Calculated properties

* lone Ag atom adsorbed on H-covered Si(100)-2×1 (two H per dimer, one on each Si atom): transition-state theory on r2SCAN+rVV10 (remark: this method missed its lab check on barriers; it lies within the top layers, so is no ordinary adatom; only a scale, as the barrier is under 3 kT) rate per path of hopping in the easiest direction (100 °C) 7.6e+10 s⁻¹, rate per path of hopping in the easiest direction (250 °C) 1.6e+11 s⁻¹, rate per path of hopping in the easiest direction (400 °C) 2.3e+11 s⁻¹
* water-solvated [Al(C3H2O4)(OH)(H2O)3] complex, octahedral, singlet, ligand bound by 2 carboxyl O; ligand, in any protonation state: malonate: B3LYP-D4/C-PCM with 12 explicit outer waters mean bond length from Al to the ligand's carboxyl O 1.880 Å, mean bond length from Al to hydroxide 1.819 Å, mean bond length from Al to water 1.963 Å, number of hydrogen bonds donated to the outer waters 7, number of hydrogen bonds accepted from the outer waters 6
* the gas-phase ion-pair formation e⁻ + IMe → C5H7N2⁺ (SMILES [CH2]n1[c-][n+](C)cc1) + H⁻ + e⁻, parent molecule: 1,3-dimethylimidazol-2-ylidene: PBE0-D3(BJ)//ωB97X-D3(BJ) (remark: not checked against measurements) thermochemical threshold energy at 0 K 10.21 eV
* amorphous InGaZnO4 quenched at 3 K/ps, O atom (neighbours Zn at 1.87 Å (which has 4 O), Zn at 1.93 Å (4 O), In at 2.07 Å (5 O)), no defects, quench #1, broadening = 1 eV, energy calibrated to expt. ZnO peak: r2SCAN with half a core hole (remark: such values missed their lab check; a learned potential made the glass) onset of the O K-edge absorption (where the cross-section reaches 0.25 Mb) 531.40 eV, centroid of the O K-edge absorption (over 528 to 548 eV) 538.83 eV, peak energy of the O K-edge absorption (1st of 3 peaks) 533.0 eV, peak energy of the O K-edge absorption (2nd of 3 peaks) 536.9 eV, peak energy of the O K-edge absorption (3rd of 3 peaks) 538.8 eV
* V_O near the Si4O5N2/Si(001) interface, 4.7 Å into a-Si4O5N2 from interface 1, 2 Si neighbors (EF = E_VBM of Si, μ set by O2 molecules): HSE06 (remark: one site in one model; the defect moves or rebonds away from this site; probably a metastable form; not converged with the cell's size; not checked against measurements) formation energy (charge +2) 6.22 eV
* rock-salt AlN with 6.25% of the cations replaced by Be and 2.08% of the N atoms removed for charge neutrality, fully relaxed, single Al45Be3N47 SQS: LDA (remark: not checked against measurements) lattice constant a 4.004 Å
* atomic F on the Si-terminated tetragonal WSi2(112) surface, lowest-energy site at a coverage of 1.2 F/nm²: rev-vdW-DF2 height of F above the clean surface's top atoms 1.70 Å, distance from F to the nearest Si 1.64 Å, Bader charge of F -0.85 e
* amorphous SiO2 with 4.1 OH per 100 Å² of surface, reaction [C2H3O2]* + HfCp(NMe2)3 → NMe2* + [C2H3O2]Hf(C5H5)(NMe2)2 (HfCp(NMe2)3 = (cyclopentadienyl)tris(dimethylamido)hafnium) at a full inhibitor layer of acetic acid (bound by AcOH + OH* → C2H3O2* + H2O; 3.4 per nm²), less one molecule per cell,, surface cell area 1.45 nm²: r2SCAN+rVV10 (remark: an unconfirmed saddle; one patch of a glass that a learned potential made; the slab has a lower form) Bader charge of the reacting Si atom at the transition state 3.32 e, Bader charge of the reacting O atom at the transition state -1.42 e, Bader charge of the reacting Hf atom at the transition state 2.36 e, Bader charge of the reacting N atom at the transition state -1.22 e
* the reaction 2 PtCl2(CO)2(g) + 8 SiHCl3(g) → Pt2Si(s) + 7 SiCl4(g) + 4 CO(g) + 4 H2(g): ωB97M-V with measured sublimation enthalpies and rev-vdW-DF2's formation energy of the solid (remark: this method missed its lab check) reaction enthalpy at 298 K -5.31 eV
* product-side complex on the gas-phase ligand-exchange pathway from RhF6 + Al(CH3)2Cl to RhClF5 + Al(CH3)2F, spin multiplicity 4: PW6B95-D3(BJ)//ωB97X-D3(BJ) (remark: not checked against measurements) enthalpy at 298 K relative to the separated reactants -452.2 kJ/mol
* wurtzite AlN with Gd on 4.17% of the cation sites, stress-free, one quasi-random Al46Gd2N48 cell, single domain: HSE06 (remark: not checked against measurements) elastic constant C11 379 GPa, elastic constant C12 139 GPa, elastic constant C13 113 GPa, elastic constant C33 355 GPa, elastic constant C44 113 GPa
* a 4-layer stack of BN in Ab Bc Ca Ab stacking, sites lettered from the bottom, anions in capitals, in an applied vertical field D/ε0, positive upward, atoms held fixed, steps are vacuum above minus below, without the applied field's own drop: r2SCAN+rVV10 (remark: not checked against measurements) electrostatic potential step at 2 V/nm 2007.3 mV